Computed values

[r²SCAN] orthorhombic SrCaAuCu (No. 38): theoretical VBM–CBM gap = 0.00 eV
[LDA] trigonal PbHgS2 (No. 156): theoretical VBM–CBM gap = 0.49 eV